DFT results

r2SCAN, for the best-conducting or the mean polarisation run on Hg2TeF5 (space group Cm, #8), wavelength: 633, thickness: 10 finished: energy of the lowest-lying plasmon mode for the most conducting or the mean polarization = 1.90 eV, photon energy at which the imaginary part of the interband dielectric function reaches 1 (highest-conductivity polarization or polarization average) = 1.33 eV
r2SCAN, for the best-conducting or the mean polarisation run on TiAcO3 (space group Pnma, #62), wavelength: 633, thickness: 10 finished: energy of the lowest-lying plasmon mode for the most conducting or the mean polarization = 1.49 eV
r2SCAN+rVV10, for the best-conducting or the mean polarisation run on ZnCu3Te4 (space group I-42m, #121) finished: energy of the lowest-lying plasmon mode for the most conducting or the mean polarization = 2.30 eV
r2SCAN, for the best-conducting or the mean polarisation run on SnCr3S8 (space group R-3m, #166) (remark: above a zero of ε1 at 0.84 eV that is too damped to count) finished: energy of the lowest-lying plasmon mode for the most conducting or the mean polarization = 20.40 eV
r2SCAN, for the best-conducting or the mean polarisation run on layered TiLiO2 finished: energy of the lowest-lying plasmon mode for the most conducting or the mean polarization = 2.10 eV
r2SCAN, for the best-conducting or the mean polarisation run on In8PbO8 (space group Fm-3m, #225) (remark: above a zero of ε1 at 0.67 eV that is too damped to count) finished: energy of the lowest-lying plasmon mode for the most conducting or the mean polarization = 11.60 eV
r2SCAN, for the best-conducting or the mean polarisation run on Mg8Pd9Sn8 (space group F-43m) finished: energy of the lowest-lying plasmon mode for the most conducting or the mean polarization = 2.71 eV
r2SCAN, for the best-conducting or the mean polarisation run on InCd4Cu4Pd (space group R3m, #160) finished: energy of the lowest-lying plasmon mode for the most conducting or the mean polarization = 10.66 eV
r2SCAN, for the best-conducting or the mean polarisation run on Li3MgHf8Zr4N16 (space group Fmm2) finished: energy of the lowest-lying plasmon mode for the most conducting or the mean polarization = 2.10 eV
r2SCAN, for the best-conducting or the mean polarisation run on Bi6Ba5KO18 (space group P3, #143) finished: energy of the lowest-lying plasmon mode for the most conducting or the mean polarization = 0.60 eV
r2SCAN, for the best-conducting or the mean polarisation run on Ca4MgRu (space group F-43m) finished: energy of the lowest-lying plasmon mode for the most conducting or the mean polarization = 9.61 eV
r2SCAN, for the best-conducting or the mean polarisation run on WNb3Te7Se (space group R3m, #160) (remark: above a zero of ε1 at 0.65 eV that is too damped to count) finished: energy of the lowest-lying plasmon mode for the most conducting or the mean polarization = 19.24 eV
r2SCAN+rVV10, for the best-conducting or the mean polarisation run on NaMgPdAgSb2 (space group R3m) finished: energy of the lowest-lying plasmon mode for the most conducting or the mean polarization = 2.22 eV
r2SCAN, for the best-conducting or the mean polarisation run on tantalum triselenide (space group P21/m, #11) (remark: above a zero of ε1 at 0.52 eV that is too damped to count) finished: energy of the lowest-lying plasmon mode for the most conducting or the mean polarization = 21.27 eV
r2SCAN, for the best-conducting or the mean polarisation run on Ta5TiC6 (space group C2/m, #12) (remark: above a zero of ε1 at 2.38 eV that is too damped to count) finished: energy of the lowest-lying plasmon mode for the most conducting or the mean polarization = 23.97 eV
r2SCAN, for the best-conducting or the mean polarisation run on Zr12Mg3N16 (space group R-3m, #166) finished: energy of the lowest-lying plasmon mode for the most conducting or the mean polarization = 1.92 eV